Simulation summary

amorphous 2:1:1 indium-gallium-zinc oxide, In atom (bonded to 5 O; 4.00 Å from the defect) at interstitial H (charge -1; as a hydroxyl; nearest metals In at 2.5 Å, Zn at 2.5 Å, In at 2.6 Å, In at 2.6 Å and Zn at 2.7 Å); DFT-r2SCAN (remark: such values missed their lab check, which had only other elements; a learned potential made the glass; metals trap two of the electrons, and in HSE06 such forms are almost never as stable as charge +1); C_Q (e²qQ/h) of ¹¹⁵In: 191 MHz; EFG tensor asymmetry: 0.64
Li-doped wurtzite Zn$_{0.67}$Mg$_{0.33}$O with 4.17% cation substitution and compensating O vacancies on 2.08% of O sites, 0 GPa, Zn$_{30}$Mg$_{16}$Li$_2$O$_{47}$ quasirandom supercell, single configuration, one polar domain; r²SCAN+rVV10; clamped-ion contribution to the piezoelectric constant e33: -0.42 C/m²; e33, ionic part: 1.91 C/m²; C33 (clamped-ion): 279 GPa
amorphous InGaZnO$_4$ quenched at 3 K/ps, O atom (bonded to 1 In and 3 Zn; 3.40 Å from the defect) at interstitial H (charge +1; as a hydroxyl; nearest metals Ga at 2.3 Å, Ga at 2.7 Å, In at 2.8 Å, Zn at 2.9 Å and In at 3.0 Å); HSE06 on r²SCAN geometries (remark: such values missed their lab check; a learned potential made the glass; includes a lasting rearrangement of the glass); C_Q (e²qQ/h) of ¹⁷O: -2.18 MHz
amorphous silicon oxycarbide with 9% C and no H (modelled as Si42C10O64), one N2 molecule, at one cell's lowest site, centred 3.27 Å from the nearest atom of the undisturbed glass, closest contact N to O 3.07 Å; r²SCAN+rVV10 (remark: not checked against measurements; the glass is a bond-switching model; for the intact gas, which may also react with the glass); gas insertion energy E$_{ins}$ (w.r.t. the free gas, negative for binding): -0.28 eV; ZPE correction to E$_{sol}$: 0.02 eV
Ti in place of one Ni atom in the top plane of the ferromagnetic Ni(111) surface; rev-vdW-DF2; Ti height above the topmost atoms of the clean surface: 0.13 angstrom; Δr(Ti) relative to the lattice site: 0.13 angstrom; Ti–Ni nearest-neighbour distance: 2.48 angstrom; atoms-in-molecules (AIM) charge of titanium: 1.22 e; change in the slab's magnetic moment: -3.6 μB; maximum host-atom displacement: 0.04 angstrom
non-crystalline SiO$_2$ with 4.1 surface OH groups per square nanometer, MoO2Cl2 adsorbed on a full inhibitor layer of butyltrihydroxysilane (bound by Si(nBu)(OH)3 + H* → SiC4H11O2* + H2O; 2.8 per nm²), simulation cell cross-section 1.45 nm²; ωB97M-V//r²SCAN+rVV10 (remark: not checked against measurements; one patch of a glass that a learned potential made; the slab has a lower form); molecular ΔE$_{ads}$ (negative for binding): -1.07 eV
gas-phase reaction MoF5(OMe) → MoF5 + OMe; ωB97M(2)//PBE0-D3(BJ) (remark: not checked against measurements); enthalpy of bond dissociation at 298 K: 272.6 kJ/mol
m-ZrO$_2$, W-on-Zr substitution, energetically preferred configuration in each charge state; DFT-HSE06 (remark: not checked against measurements); lowest principal value of the force dipole tensor at defect charge q = +2, Fermi level at the top of the valence band (positive when it dilates the crystal): -12.3 eV; middle eigenvalue of the elastic dipole tensor, charge state +2, E$_F$ at the valence band maximum (positive for lattice expansion): -5.6 eV; highest principal component of the elastic dipole tensor, P$_{max}$ (charge state +2, Fermi level at the valence band maximum, positive for expansion of the host): -0.1 eV